Calculated properties

Sc-Ru-Al compound ScRuAl3 (Pm-3m, cubic) by r²SCAN => occupation n_3d per Sc atom 2.0, occupied Sc 3d band center relative to the Fermi level -2.27 eV, occupation n_4d per Ru atom 7.6, occupied Ru 4d band center relative to the Fermi level -2.55 eV, occupation n_3p per Al atom 2.2, occupied Al 3p band center relative to the Fermi level -3.42 eV
La-Pt-Au compound LaPt2Au10 (Fmmm, orthorhombic) by r²SCAN => occupation n_5d per La atom 1.9, occupied La 5d band center relative to the Fermi level -3.78 eV, occupation n_4f per La atom 0.2, occupied La 4f band center relative to the Fermi level -2.63 eV, occupation n_5d per Pt atom 9.1, occupied Pt 5d band center relative to the Fermi level -2.89 eV
cesium potassium chromium oxide Cs3KCr2O8 (P-3m1, trigonal) by r²SCAN => occupation n_2p per O atom 4.8, barycentre of the filled part of the O 2p band referenced to the valence band edge E_v -1.57 eV
lanthanum titanium oxide La2Ti4O11 (C2/c, monoclinic) by r²SCAN => occupation n_2p per O atom 4.8, barycentre of the filled part of the O 2p band referenced to the valence band edge E_v -1.87 eV
PrGeSi (Imma, orthorhombic) by r²SCAN => occupation n_5d per Pr atom 2.3, occupied Pr 5d band center relative to the Fermi level -2.69 eV, occupation n_4s per Ge atom 1.4, occupied Ge 4s band center relative to the Fermi level -8.76 eV, occupation n_4p per Ge atom 2.7, occupied Ge 4p band center relative to the Fermi level -3.54 eV
scandium hafnium zirconium arsenide Sc2HfZrAs4 (P2/m, monoclinic) by r²SCAN => occupation n_3d per Sc atom 1.9, occupied Sc 3d band center relative to the Fermi level -3.13 eV, occupation n_5d per Hf atom 3.0, occupation n_4d per Zr atom 3.0, occupied Zr 4d band center relative to the Fermi level -3.35 eV, occupation n_4s per As atom 1.5
lithium bismuth plutonium selenide Li3Bi2PuSe6 (C2/m, monoclinic) by r²SCAN => occupation n_6s per Bi atom 2.0, barycentre of the filled part of the Bi 6s band referenced to the valence band edge E_v -10.34 eV, occupation n_6p per Bi atom 2.2, occupation n_6d per Pu atom 2.0, occupation n_5f per Pu atom 5.3, barycentre of the filled part of the Pu 5f band referenced to the valence band edge E_v -0.55 eV
lead manganese iodide PbMnI4 (C2/m, monoclinic) by r2SCAN+U+rVV10 => occupation n_6s per Pb atom 2.0, barycentre of the filled part of the Pb 6s band referenced to the valence band edge E_v -7.04 eV, occupation n_6p per Pb atom 1.6, occupation n_3d per Mn atom 5.2, barycentre of the filled part of the Mn 3d band referenced to the valence band edge E_v -4.10 eV, occupation n_5p per I atom 5.4
Y-Rh-Au compound YRhAu2 (I-4m2, tetragonal) by r²SCAN => occupation n_4d per Y atom 2.2, occupied Y 4d band center relative to the Fermi level -3.02 eV, occupation n_4d per Rh atom 8.6, occupied Rh 4d band center relative to the Fermi level -1.49 eV, occupation n_5d per Au atom 9.6, occupied Au 5d band center relative to the Fermi level -4.72 eV
C9H10HoN3O9 (P-1, triclinic) by r2SCAN+rVV10 => occupation n_5d per Ho atom 1.2, barycentre of the filled part of the Ho 5d band referenced to the valence band edge E_v -4.33 eV, occupation n_2p per C atom 2.5, barycentre of the filled part of the C 2p band referenced to the valence band edge E_v -5.04 eV, occupation n_2p per O atom 4.8, barycentre of the filled part of the O 2p band referenced to the valence band edge E_v -3.55 eV
MgRu3Si2 (P4/mmm) by r²SCAN => occupation n_4d per Ru atom 7.7, occupied Ru 4d band center relative to the Fermi level -2.47 eV, occupation n_3p per Si atom 2.6, occupied Si 3p band center relative to the Fermi level -4.63 eV
gadolinium copper manganese oxide GdCu3Mn4O12 (Im-3, cubic) by r2SCAN+U => occupation n_5d per Gd atom 1.1, occupied Gd 5d band center relative to the Fermi level -4.36 eV, occupation n_4f per Gd atom 7.1, occupied Gd 4f band center relative to the Fermi level -3.79 eV, occupation n_3d per Cu atom 9.2, occupied Cu 3d band center relative to the Fermi level -4.25 eV
cesium thallium scandium iodide CsTl2ScI6 (R3, rhombohedral) by r2SCAN+rVV10 => occupation n_5p per I atom 5.4, barycentre of the filled part of the I 5p band referenced to the valence band edge E_v -1.54 eV
C5H5CuIN3O2 (P21/c) by r2SCAN+rVV10 => occupation n_3d per Cu atom 9.8, barycentre of the filled part of the Cu 3d band referenced to the valence band edge E_v -1.37 eV, occupation n_2p per C atom 2.5, barycentre of the filled part of the C 2p band referenced to the valence band edge E_v -6.60 eV, occupation n_2p per O atom 4.4, barycentre of the filled part of the O 2p band referenced to the valence band edge E_v -4.99 eV
lanthanum palladium silver antimonide La2Pd4AgSb3 (P-4m2, tetragonal) by r²SCAN => occupation n_4d per Ag atom 9.8, occupied Ag 4d band center relative to the Fermi level -4.84 eV, occupation n_5s per Sb atom 1.5, occupied Sb 5s band center relative to the Fermi level -10.05 eV, occupation n_5p per Sb atom 3.5, occupied Sb 5p band center relative to the Fermi level -3.39 eV
Ra3Sc2AmO9 (P-3m1) by r²SCAN => occupation n_2p per O atom 5.0, barycentre of the filled part of the O 2p band referenced to the valence band edge E_v -2.04 eV
lanthanum iridium indium germanide La7Ir5In6Ge3 (P-6, hexagonal) by r²SCAN => occupation n_5d per La atom 2.1, occupied La 5d band center relative to the Fermi level -2.38 eV, occupation n_4f per La atom 0.2, occupied La 4f band center relative to the Fermi level -1.56 eV, occupation n_5d per Ir atom 8.1, occupied Ir 5d band center relative to the Fermi level -2.38 eV
Ca-Pt-Au compound Ca3Pt2Au (Cmmm, orthorhombic) by r²SCAN => occupation n_5d per Pt atom 9.5, occupied Pt 5d band center relative to the Fermi level -2.77 eV, occupation n_5d per Au atom 9.8, occupied Au 5d band center relative to the Fermi level -4.87 eV
Ca-Ir-Ga-Sn compound Ca2Ir4Ga3Sn (P-4m2, tetragonal) by r²SCAN => occupation n_5d per Ir atom 8.3, occupied Ir 5d band center relative to the Fermi level -2.43 eV, occupation n_4s per Ga atom 1.3, occupied Ga 4s band center relative to the Fermi level -6.95 eV, occupation n_4p per Ga atom 2.3, occupied Ga 4p band center relative to the Fermi level -3.32 eV
In-Ga-Sn compound In2Ga2Sn (C2/m, monoclinic) by r²SCAN => occupation n_5s per In atom 1.3, occupied In 5s band center relative to the Fermi level -4.61 eV, occupation n_5p per In atom 1.7, occupied In 5p band center relative to the Fermi level -3.86 eV, occupation n_4s per Ga atom 1.2, occupied Ga 4s band center relative to the Fermi level -5.43 eV
Ta3V8Mo (P3m1) by r²SCAN => occupation n_5d per Ta atom 4.0, occupied Ta 5d band center relative to the Fermi level -1.68 eV, occupation n_3d per V atom 4.0, occupied V 3d band center relative to the Fermi level -1.43 eV, occupation n_4d per Mo atom 5.3, occupied Mo 4d band center relative to the Fermi level -1.88 eV
barium gallium oxide Ba2Ga6O11 (Pnnm, orthorhombic) by r²SCAN => occupation n_2p per O atom 5.0, barycentre of the filled part of the O 2p band referenced to the valence band edge E_v -2.00 eV
La-In-Ga compound La6InGa2 (Immm, orthorhombic) by r²SCAN => occupation n_5p per In atom 2.3, occupied In 5p band center relative to the Fermi level -1.24 eV, occupation n_4s per Ga atom 1.1, occupied Ga 4s band center relative to the Fermi level -5.76 eV, occupation n_4p per Ga atom 2.1, occupied Ga 4p band center relative to the Fermi level -1.26 eV
Sc-Mg compound Sc4Mg (I4/mmm, tetragonal) by r²SCAN => occupation n_3d per Sc atom 1.9, occupied Sc 3d band center relative to the Fermi level -0.92 eV
La2Pd4SnGe3 (P-4m2) by r²SCAN => occupation n_5d per La atom 2.0, occupied La 5d band center relative to the Fermi level -2.41 eV, occupation n_4f per La atom 0.2, occupied La 4f band center relative to the Fermi level -1.96 eV, occupation n_4d per Pd atom 9.2, occupied Pd 4d band center relative to the Fermi level -3.53 eV
Y-Ni-Ru-Ga compound YNi2RuGa4 (R-3m, rhombohedral) by r²SCAN => occupation n_4s per Ga atom 1.1, occupied Ga 4s band center relative to the Fermi level -7.18 eV, occupation n_4p per Ga atom 2.2, occupied Ga 4p band center relative to the Fermi level -3.71 eV
Y-Ga-Sn compound Y8GaSn2 (C2/m, monoclinic) by r²SCAN => occupation n_4d per Y atom 2.0, occupied Y 4d band center relative to the Fermi level -1.36 eV, occupation n_4s per Ga atom 1.2, occupied Ga 4s band center relative to the Fermi level -6.45 eV, occupation n_4p per Ga atom 2.6, occupied Ga 4p band center relative to the Fermi level -1.77 eV
Nb3Ni4As4 (Pm) by r²SCAN => occupation n_4p per As atom 3.7, occupied As 4p band center relative to the Fermi level -4.73 eV
Ba6Ag3Ge5 (Cm) by r²SCAN => occupation n_5p per Ba atom 6.0, occupied Ba 5p band center relative to the Fermi level -13.90 eV, occupation n_4d per Ag atom 9.9, occupied Ag 4d band center relative to the Fermi level -4.74 eV, occupation n_4s per Ge atom 1.7, occupied Ge 4s band center relative to the Fermi level -7.85 eV
La-Sc-Au-Al compound LaScAu4Al2 (R-3m, rhombohedral) by r²SCAN => occupation n_5d per Au atom 9.6, occupied Au 5d band center relative to the Fermi level -5.22 eV, occupation n_3p per Al atom 2.5, occupied Al 3p band center relative to the Fermi level -3.36 eV
La-Rh-In compound La6RhIn2 (P-62m, hexagonal) by r²SCAN => occupation n_5d per La atom 2.2, occupied La 5d band center relative to the Fermi level -1.29 eV, occupation n_4f per La atom 0.1, occupied La 4f band center relative to the Fermi level -1.16 eV, occupation n_4d per Rh atom 8.3, occupied Rh 4d band center relative to the Fermi level -2.64 eV
plutonium tin chloride Pu2SnCl8 (C2/m, monoclinic) by r2SCAN+rVV10 => occupation n_3p per Cl atom 5.3, barycentre of the filled part of the Cl 3p band referenced to the valence band edge E_v -3.51 eV